Calculated properties

compound & space group & case & theory & remark & result & measured \\
\hline
PtBi2Se & R-3m & neutral Bi vacancy, 28-atom cell, from the pure elements & PBEsol & - & energy of formation 1.95 eV & - \\
WMoPt$_{4}$ & P4/mmm & (110) facet, 7.8 Å film & HISS+SOC & - & computed VBM–CBM gap 0.00 eV & - \\
ZrIr$_{2}$In & P4/mmm & - & r²SCAN-L & - & density of states within about 0.4 eV of the Fermi energy 0.386 states/eV per atom & - \\
MgMnZn$_{6}$ & Amm2 & (010) facet, 12.4 Å film & PBEsol & - & specific surface energy 1.05 J/m² & - \\
Cs$_{2}$BaThS$_{4}$ & P2/m & S$_\text{Th}^{0}$ center, 32-atom cell, from the pure elements & LDA & doubtful: it includes the strain energy of another functional's geometry & energy of formation 8.11 eV & - \\
Tl5BiSe4 & C2/m & (110) surface, 8.3 Å film & LAK & doubtful: it includes the strain energy of another functional's geometry & specific surface energy 0.22 J/m² & - \\
V$_{4}$AuCuC$_{2}$ & P$\bar{6}$m2 & - & r2SCAN & - & density of states within about 0.4 eV of the Fermi energy 0.648 states/eV per atom & - \\
GdCuOSe & P4/nmm & (100) facet, 5.8 Å film & HSE06 & - & net magnetization 1.75 Bohr magnetons per atom & - \\
Mg6MnFeO8 & P4/mmm & N substituting for O (next to 6 Mg), 1 in 16 & HSE06 & - & net μ$_{spin}$ per cell 1 μB; maximum local spin moment 4.498 μB & - \\
CaAlSi & I4$_{1}$md & (110) facet, 13.4 Å film & r²SCAN+D3(BJ) & - & work function 3.67 eV & - \\
SrNiAl2 & R-3m & - & PBEsol & - & density of states within about 0.4 eV of the Fermi energy 0.675 states/eV per atom & - \\
Mg3BN3 & P4/mmm & Mn substituting for Mg (5-fold site), 1 in 24 & PBEsol & - & computed maximum gap around the Fermi energy 0.202 eV; computed HOMO-LUMO energy gap ΔE$_{HL}$ 0.202 eV & - \\
CdSe (cadmium selenide) & Pmmn & (100) facet, 4.3 Å film & HSE06 & - & computed min. direct gap 2.803 eV & bulk CdSe (P63mc): band gap = 1.74 eV (300 K) \\
MgNiSi & I4/mmm & Al$_\text{Si}$ center, 1 in 10 & r2SCAN & - & density of states within about 0.4 eV of the Fermi energy 0.492 states/eV per atom & - \\
SrZnGa & Imm2 & - & PBEsol & - & Debye temperature derived from elastic moduli 276.5 K & - \\
Ag5F3Br2 & C2/m & - & r2SCAN & - & lowest Γ-point phonon frequency excluding acoustic modes (imaginary reported as negative) 24.47 1/cm & - \\
BaZnSe2 & P42/m & (101) surface, 8.5 Å film & LDA & doubtful: it includes the strain energy of another functional's geometry & specific surface energy 0.47 J/m² & - \\
FeAl$_{2}$B$_{2}$ & P4/mbm & Al$_\text{Fe}^{0}$ center, 40-atom cell, from the pure elements & HSE06 & doubtful: it includes the strain energy of another functional's geometry & energy of formation 0.73 eV & - \\
Cr$_{4}$InAlC$_{2}$ & P$\bar{6}$m2 & - & PBEsol+DMFT & - & largest persistent d-electron local moment in the paramagnet 0.403 μB; largest instantaneous d-shell moment m$_{inst}$ 1.971 μB & - \\
Ca$_{3}$Pd$_{2}$Ag & P4/mmm & (110) facet, 10.0 Å film & optB86b-vdW & - & work function 3.09 eV & - \\
ScVFe$_{4}$ & F$\bar{4}$3m & v$_\text{Fe}^{0}$ center, 24-atom cell, from the pure elements & SevenNet-l3i5 (machine-learned potential) & - & energy of formation 1.36 eV & - \\
PtPd5Ag4 & P4/mmm & (110) surface, 7.9 Å film & r2SCAN & - & density of states within about 0.2 eV of the Fermi energy 0.718 states/eV per atom & - \\
AgAlSnTe4 & I-4 & neutral Ag-on-Al antisite, 35-atom cell & PBEsol & - & mean outward relaxation of the nearest neighbours around the defect 0.096 Å; max. displacement of host atoms 0.120 Å & - \\
HfSn$_{2}$Pt$_{2}$S$_{10}$ & P3m1 & - & DD-r²SCANH & - & computed maximum gap around the Fermi energy 1.070 eV; computed HOMO-LUMO energy gap ΔE$_{HL}$ 1.070 eV & - \\
Ag$_{8}$P & I4/mmm & - & r2SCAN & - & a 8.646 Å; c-axis lattice parameter 4.118 Å & - \\
TiSnPt$_{2}$S$_{8}$ & P2/m & - & r²SCAN+rVV10 & - & a 6.201 Å; unit cell dimension b 3.544 Å; c-axis lattice parameter 10.89 Å & - \\
V$_{3}$Ru & Fm$\bar{3}$m & - & r2SCAN & - & heat of formation -0.33 eV per atom & - \\
W$_{5}$Mo$_{7}$ & P2/m & C$_\text{i}^{0}$ center, 24-atom cell & r2SCAN & - & density of states within about 0.4 eV of the Fermi energy 0.569 states/eV per atom & - \\
LiO (lithium peroxide) & Pnma & - & MACE-MPA-0 (machine-learned potential) & - & heat of formation -1.51 eV per atom & Li2O2 (P63/mmc): formation enthalpy = -151.7 kcal/mol (298 K) \\
Mg$_{2}$Al$_{4}$Si$_{5}$O$_{18}$ & Cccm & V$_\text{Al}^{0}$ center (site 2 of 2), 58-atom cell & r²SCAN+D3(BJ) & - & computed maximum gap around the Fermi energy 3.814 eV; computed HOMO-LUMO energy gap ΔE$_{HL}$ 0.739 eV & - \\
LaHfAu2Ga2 & P-6m2 & (11-20) surface, 6.7 Å film & r²SCAN+SOC & - & work function 4.03 eV & - \\
Nb$_{11}$W$_{5}$ & Pm$\bar{3}$m & V$_\text{Nb}^{0}$ center (next to 3 Nb and 5 W), 32-atom cell & HSE06 & - & density of states within about 0.4 eV of the Fermi energy 0.783 states/eV per atom & - \\